Computed values

Within DFT-r2SCAN, LaTaN2O (space group Fmmm) (-1.5% biaxial strain in the (001) plane) is found to have a volume of 12.9 Å³ per atom.

Within DFT-r2SCAN, As3 Be4 Cs1 (space group P4/mmm, No. 123) is found to have a conduction-band effective mass of 0.36 m₀.

Within DFT-HSE06, Cu2 Ga4 V1 Zr1 (space group P4mm, No. 99) (uniaxial strain ε = -3% along [100]) is found to have a volume of 15.2 Å³ per atom.

Within DFT-HSE06, ordered Cd0.6Zn0.4Se0.8Te0.2 (space group Imm2, No. 44) is found to have a calculated energy gap of 1.25 eV.

Y2Nb3FeGe4 (space group C222) was studied in DFT-r2SCAN, where its volume equals 19.0 Å³ per atom.

C1 Hf3 Ni1 (space group Cmcm, No. 63) was studied in DFT-HSE06, where its volume equals 16.1 Å³ per atom.

Within PBEsol+SOC, Al1 Mn1 Ni5 (space group P4/mmm, No. 123) (remark: not the ground state) is found to have a net spin moment of 0.00 μB per atom.

H7 Rb3 Si1 (space group P4/mbm, No. 127) (lattice parameters set to K3SiH7 values) was studied in DFT-r2SCAN, where its orientationally averaged effective hole mass (harmonic average) equals 0.840 m₀.

ordered SrYO2I0.5Br0.5 (space group P4mm, No. 99) was studied in MN12-SX, where its calculated smallest direct gap equals 3.606 eV.

Within DFT-r2SCAN, Cu4AgAl5 (space group P4/mmm) is found to have a lowest Γ-point phonon frequency excluding acoustic modes (imaginary reported as negative) of 31.97 1/cm.

Within DFT-r2SCAN, ordered Sn0.4375Ge0.4375Si0.125 (space group P3m1, No. 156) is found to have a volume of 27.6 Å³ per atom.

B1 Fe1 Y1 (space group P4/nmm, No. 129) ((001) plane strained biaxially by +2%) was studied in MS1 (remark: doubtful: it relaxed to a cell whose proportions differ from the given one's by over 8%), where its volume equals 16.3 Å³ per atom.

Cl8 Ge3 (space group F-43c, No. 219) (under an applied pressure of 4 GPa) was studied in r²SCAN+D3(BJ), where its conduction-band effective mass equals 1.43 m₀.

Within SCAN, Mg2PN3 (space group Cmc21) (-2.4% biaxial strain in the (100) plane) is found to have a calculated smallest direct gap of 5.045 eV.

Hf7AlN2 (space group Fm-3m) was studied in DFT-HSE06, where its formation energy per atom equals -0.77 eV/atom.

Within MACE-MPA-0 (machine-learned potential), Rh3 Sc1 Zr2 (space group Immm, No. 71) is found to have a volume of 18.0 Å³ per atom.